Computed values

r2SCAN+rVV10 run on trigonal GeSi4C [P3m1, no. 156], neutral missing silicon atom (site 3 of 4), 24-atom host supercell, chemical potentials taken from the elemental phases (remark: doubtful: it includes the strain energy of another functional's geometry) finished: formation enthalpy = 2.7 eV
MACE-MPA-0 (machine-learned potential) run on tetragonal MoTiN [I-4m2, no. 119] finished: incompressibility = 201 GPa
LDA run on AgCa2Si, (010) surface slab, thickness t ≈ 8 Å (ordered-cell indices), Hg substitution at the outermost Ag sites finished: work function Φ = 3.1 eV
AM05 run on rhombohedral Cd4SSeTe2 [R3m, no. 160], arsenic on the tellurium site (site 2 of 2), 1/8 substitution (remark: doubtful: the moment doesn't fit the electron count, so bands are partly filled on this k-mesh) finished: total magnetic moment per cell = 0.551 μB, maximum local spin moment = 0.168 μB
PBE+D3(BJ) run on monoclinic MoNbSe4 [Cm, no. 8], free-standing 2D crystal, 1 ML finished: enthalpy of formation = -0.6 eV/atom
PET-OMat-S (machine-learned potential) run on cubic ordered AlSb0.25As0.75 [P-43m, no. 215] finished: Hill shear modulus = 35.80 GPa, VRH-averaged elastic modulus E = 90.02 GPa, highest phonon frequency at q = 0 for the cell used in the calculation = 372.9 1/cm, E_mix (ref. AlSb and AlAs, both F-43m) = 25.15 meV per atom
PBEsol run on (110)-oriented zinc-blende aluminum monophosphide surface, 5.8 Å slab finished: electron affinity (EA) = 5.3 eV
MACE-MPA-0 (machine-learned potential) run on monoclinic SnGeSi4O12 [C2, no. 5] finished: enthalpy of formation = -2.5 eV/atom
PBEsol run on (010)-oriented orthorhombic VTiO4 surface [Cmmm, no. 65], 13.0 Å slab finished: ⟨dNN⟩ = 1.863 Å, z_max − z_min of the slab's atomic positions = 12.32 Å, minimum distance between any two atoms = 1.774 Å
r2SCAN run on (100)-oriented tetragonal Cu2LaSi2 surface [I4/mmm, no. 139], 6.2 Å slab (remark: doubtful) finished: N(E) within ~0.2 eV of EF = 0.563 states/eV per atom
r2SCAN+SOC run on (11-20)-oriented hexagonal WZrC2 surface [P-6m2, no. 187], 4.6 Å slab finished: calculated E_gap = 0.0 eV
PBE+D3 run on orthorhombic silicon diphosphide (SiP2) [Pbam, no. 55], neutral missing silicon atom (site 1 of 2), simulation box of 48 atoms (remark: doubtful: the moment doesn't fit the electron count, so bands are partly filled on this k-mesh) finished: total magnetic moment per cell = 0.666 μB, maximum local spin moment = 0.174 μB
PBE run on monoclinic Ga2InAl7P10 [Pm, no. 6] (remark: doubtful) finished: CBM effective mass = 0.35 m0
PBE run on (100)-oriented tetragonal CdTl2GeTe4 surface [I-42m, no. 121], 12.5 Å slab finished: valence band maximum below the vacuum level = 5.3 eV
HSE06@PBE run on (100)-oriented orthorhombic HgCd2SSe2 surface [Imm2, no. 44], 4.3 Å slab finished: electron affinity (EA) = 3.8 eV
PBE+D3 run on orthorhombic Zn2CdMgO4 [Amm2, no. 38] finished: calculated E_gap = 0.8 eV
HSE06@PBE run on rhombohedral HfSiC2 [R3m, no. 160] finished: calculated direct gap Eg,dir = 2.101 eV
LDA run on rhombohedral Nb3Ta3C4P2 [R32, no. 155] finished: N(E) within ~0.4 eV of EF = 0.505 states/eV per atom
LDA run on hexagonal W3NbSe8 [P-6m2, no. 187], neutral missing tungsten atom (site 2 of 2), simulation box of 36 atoms finished: N(E) within ~0.4 eV of EF = 0.482 states/eV per atom
PW91 run on WVC2 [Pmm2] (remark: doubtful) finished: N(E) within ~0.4 eV of EF = 0.621 states/eV per atom
PBEsol run on (010)-oriented orthorhombic PdHfSi surface [Pnma, no. 62], 7.7 Å slab finished: γ_surf = 2.5 J/m2
PBE run on Mg4SnGeO4Se4 [Cm] (remark: doubtful: it includes the strain energy of another functional's geometry) finished: enthalpy of formation = -1.4 eV/atom
LAK run on cubic WRb2Cl6 [Fm-3m, no. 225] (remark: doubtful) finished: N(E) within ~0.4 eV of EF = 0.800 states/eV per atom
TPSS run on trigonal Ga2InP2Sb [P3m1, no. 156], neutral missing antimony atom, 24-atom host supercell, chemical potentials taken from the elemental phases (remark: doubtful: it includes the strain energy of another functional's geometry) finished: formation enthalpy = -0.2 eV
PBE run on (100)-oriented monoclinic GaInO3 surface [C2/m, no. 12], 19.4 Å slab finished: calculated direct gap Eg,dir = 1.643 eV; vs observed: bulk GaInO3 (β-Ga2O3 type, C2/m): band gap = 3.3 eV (approximate)
PBE+D3(BJ) run on WHf3Se8 [Pmm2], P substituting for Se (site 2 of 4), 1 in 16 (remark: doubtful) finished: ΔE_sub = 1.8 eV
LDA run on 1T-niobium(IV) selenide, free-standing 2D crystal, 4-layer-thick film finished: N(E) within ~0.2 eV of EF = 0.560 states/eV per atom
r2SCAN run on orthorhombic ordered Zr0.25Ti0.75O2 [C222, no. 21], neutral missing oxygen atom (site 1 of 3), simulation box of 36 atoms finished: calculated width of the largest electronic gap close to EF = 2.970 eV, calculated energy of the lowest unoccupied state relative to the highest occupied state = 0.000 eV
PBE run on (100)-oriented orthorhombic MnMo surface [Cmmm, no. 65], 10.9 Å slab finished: work function Φ = 3.8 eV
PBEsol run on fluorite-type CoSi2 [Fm-3m], (110) surface, 9.4 Å film finished: work function Φ = 5.0 eV; vs observed: CoSi2 (Fm-3m): work function = 4.4 eV
PBEsol run on (11-20)-oriented rhombohedral ordered Hg0.5Mg0.5Te surface [R3m, no. 160], 6.9 Å slab finished: calculated E_gap = 1.3 eV
PBEsol run on trigonal Ti2HfN3 [P-3m1, no. 164], molybdenum on the titanium site, doped with 25% molybdenum finished: N(E) within ~0.4 eV of EF = 0.437 states/eV per atom